DFT results

bare InAs(110), surface As atom (bonded to 3 In, and to Zn of the adsorbate; 0.3 Å below the adsorbate-free surface's top heavy atom) beside the adsorbed product of the step ZnEt2 → ZnEt* + Et*, coverage 0.64 per nm² by r2SCAN ΔSCF on r2SCAN+rVV10 geometries (remark: its lab check passed, but had no case like this; its calibration, in a metal, may not carry over; the product may have lower forms) → binding energy Eb of the arsenic 3d5/2 level with respect to the vacuum level of the surface without adsorbates (calibrated to one measured line) 45.47 eV